DFT results

one O2 molecule on free-standing monolayer 1H-MoS2 with a vacancy of one Mo and three of its S neighbours (cut from the upper face) | rev-vdW-DF2 on r2SCAN+rVV10 geometries (remark: r2SCAN+rVV10 missed its lab check on the few such cases measured; the defect has reconstructed, with an atom moved to another site; one such state, which may not be the lowest) | energy of the dissociatively chemisorbed state relative to the isolated molecule and sheet -4.13 eV